| Compound | Symmetry | System | Functional | Remark | Result |
|---|---|---|---|---|---|
| K3GaF6 | Fm-3m | - | HSE | - | computed lowest direct bandgap 8.41 eV |
| CaPb2RuO6 | R-3 | (01-12) surface | r²SCAN | perhaps lowered by a distortion | specific surface energy 0.67 J m⁻² |